{"formula": "bare NiAl (110) substrate", "case": "C atom (bonded to 3 H and C; one of 2 alike) of intact adsorbed SiH3(NEt2), adsorbate coverage of 1.08 per nm²", "xc": "r²SCAN on r²SCAN+rVV10 geometries", "remark": "the hole is probably overscreened in this small cell", "Bader charge of C with the core hole (hole charge included) [e]": -1.13, "change in adsorbate Bader electron population from the ground state to the core-hole state (overestimates electron transfer)": 0.43}